Simulation summary

HI_ads → H_ads + I_ads on Mo5Si3(110), Si-terminated
functional: rev-vdW-DF2
TS I···H distance (bond cleavage): 1.75 Å
absolute value of the transition-state imaginary frequency, frozen slab: 365 cm^-1
Bader charge on the adsorbate in the transition state (net): 0.01 e
zero-point energy contribution to the forward activation barrier: -0.05 eV